Task: estimate the DD-r²SCAN result for the O_Si defect in diamond cubic silicon (total magnetization (μB): 1 for q = +1, 0 for q = 0) (remark: it has rearranged away from the named sites; a lower electronic state was found; such barriers missed their lab check, and real ones can be far lower).
Answer: classical hole capture barrier at charge 0 from the configuration coordinate diagram 0.08 eV

Q: What does HSE06 hybrid DFT give for the Ti_Hf-V_O complex in monoclinic hafnia (O site with 3 Hf ligands, mean bond length 2.08 Å, net spin moment 1 μB when the charge is +1 and 2 μB when it is 0) (remark: a real capture probably passes through an excited state; such barriers missed their lab check, and real ones can be far lower)?
A: The classical electron trapping barrier from configuration-coordinate potential energy curves, defect charge +1 before capture is 0.07 eV and the Marcus barrier for conduction-band electron capture by the +1 charge state is 0.06 eV.

Q: What does HSE06 hybrid DFT give for the Ba_Zr defect in monoclinic zirconium dioxide (total magnetization (μB): 2 for q = +2, 1 for q = +1) (remark: the same atoms are lower as another defect; the carrier changes its orbital on the way; the host also self-traps holes; from an extrapolated curve; such barriers missed their lab check, and real ones can be far lower)?
A: The classical hole capture barrier at charge +1 from the configuration coordinate diagram is 0.10 eV and the ΔEb for h⁺ capture (Marcus), initial charge state +1 is 0.11 eV.

Task: estimate the HISS result for Te on O's site in bixbyite In2O3 (Ia-3) (net spin 1 μB at charge +1 and 0 μB at charge 0) (remark: one charge is never the lowest (negative U); such barriers missed their lab check, and real ones can be far lower).
Answer: classical electron trapping barrier from configuration-coordinate potential energy curves, defect charge +1 before capture 0.01 eV and Marcus barrier for conduction-band electron capture by the +1 charge state 0.00 eV

Q: What does DD-r²SCAN give for the Be_Ga-Mg_Ga complex in alpha-gallium(III) nitride (total magnetization (μB): 1 for q = -1, 0 for q = -2) (remark: the pair isn't bound at some charges; such barriers missed their lab check, and real ones can be far lower)?
A: The classical electron trapping barrier from configuration-coordinate potential energy curves, defect charge -1 before capture is 0.90 eV.

Task: estimate the HSE06 hybrid DFT result for vanadium (V, which isn't a vacancy) on Si's site next to a vacancy of C in 4H-SiC (P63mc) (on the hexagonal site of C and the hexagonal site of Si, net spin 0 μB at charge -1 and 1 μB at charge -2, in a metastable form at charge -2) (remark: from an extrapolated curve; such barriers missed their lab check, and real ones can be far lower).
Answer: classical electron trapping barrier from configuration-coordinate potential energy curves, defect charge -1 before capture 0.02 eV

Task: estimate the HISS result for the Mg_Hf-H_i complex in ordered Hf0.5Zr0.5O2 (Pc) (N↑ − N↓ equivalent to 1 μB at q = 0 and 0 μB at q = -1, higher-lying local minimum at q = -1) (remark: one charge is never the lowest (negative U); the host also self-traps holes; such barriers missed their lab check, and real ones can be far lower).
Answer: classical hole capture barrier at charge -1 from the configuration coordinate diagram 0.00 eV and ΔEb for h⁺ capture (Marcus), initial charge state -1 0.00 eV

Q: What does HISS give for the C_O-H_i complex in α-aluminum oxide (N↑ − N↓ equivalent to 0 μB at q = +3 and 1 μB at q = +2, higher-lying local minimum at q = +2) (remark: it has rearranged away from the named sites; one charge is never the lowest (negative U); the carrier changes its orbital on the way; one vibration describes it poorly; from an extrapolated curve; such barriers missed their lab check, and real ones can be far lower)?
A: The classical electron trapping barrier from configuration-coordinate potential energy curves, defect charge +3 before capture is 0.17 eV.

Q: What does DD-r²SCAN give for the As_Ga defect in beta-gallium(III) oxide (gallium site having 6 oxygen neighbours, mean distance 2.00 Å, excess of spin-up over spin-down worth 1 μB at charge +1 and 0 μB at charge 0, charge +1 relaxed to a metastable form) (remark: one charge is never the lowest (negative U); the host also self-traps holes; such barriers missed their lab check, and real ones can be far lower)?
A: The classical hole capture barrier at charge 0 from the configuration coordinate diagram is 1.04 eV and the ΔEb for h⁺ capture (Marcus), initial charge state 0 is 0.67 eV.

Q: What does r2SCAN meta-GGA give for the B_Al-V_N complex in wurtzite aluminum nitride (P63mc) (total magnetization (μB): 0 for q = +1, 1 for q = 0) (remark: such barriers missed their lab check, and real ones can be far lower)?
A: The classical electron trapping barrier from configuration-coordinate potential energy curves, defect charge +1 before capture is 0.02 eV and the Marcus barrier for conduction-band electron capture by the +1 charge state is 0.00 eV.